First-principles data

formula & symmetry & case & theory & remark & result \\
\hline
Co5Si & P4/mmm & (101) surface, 5.0 Å film & DFT-HSE06 & doubtful & work function φ 4.15 eV \\
LaY2ScIn4 & R-3m & neutral Sc vacancy, 32-atom cell & OFR2 & - & electronic DOS in a window of about ±0.4 eV centered on the Fermi energy 0.685 states/eV per atom \\
ordered AgTe$_{0.5}$S$_{1.5}$ & Cc & (010) surface, 11.4 Å thick layer & HISS+SOC & - & valence band maximum below the vacuum level 6.08 eV \\
LaCu$_{3}$Ge$_{2}$ & P6$_{3}$/mmc & (10$\bar{1}$0) surface, 10.6 Å thick layer & MACE-MPA-0 (machine-learned potential) & - & surface energy σ 1.15 J m-2 \\
ScHfPt & Pnma & Fe substituting for Pt, 1 in 8 & MACE-MPA-0 (machine-learned potential) & - & energy of substitution 2.31 eV \\
Pd$_{8}$In$_{2}$Bi & Cmmm & Zn$_{\mathrm{In}}$ center, 1/6 substitution & r2SCAN+SOC & doubtful: it includes the strain energy of another functional's geometry & energy of substitution 0.77 eV \\
Cs$_{2}$As$_{2}$P & Fmmm & - & PBEsol+D3(BJ) & - & cell volume per atom 34.9 Å3/atom \\
Ti6FeCo3Zn2 & I4mm & - & PET-OMat-S (machine-learned potential) & - & cell volume per atom 13.9 Å3/atom \\